crystal; system; functional; remark; ν̃_harm [cm⁻¹]
low-cristobalite SiO2(101) (single-silanol coverage: 4.9 nm⁻²); band of the O-H stretch of OH bonded to Hf and Si (one mode per cell) at the reacting site before the step Hf-O-H* + HfCl4 → Hf-O-HfCl3* + HCl (earlier: HfCl4 binds at O-H and loses Cl as HCl, then H2O replaces the grafted group's Cl with OH, releasing HCl (three times)), in-plane cell area of 1.6 nm²; GGA-PBEsol; such values missed their lab check in r2SCAN+rVV10; 3541
clean 2×1-reconstructed Si(001) surface; band of the rock of PH2 bonded to Si (one mode per cell) at the reacting site after the step PH3(g) → PH2* + H* (at the two atoms of one dimer (bare Si and bare C)), in-plane cell area of 2.4 nm²; r2SCAN+rVV10; the product may have lower forms; 688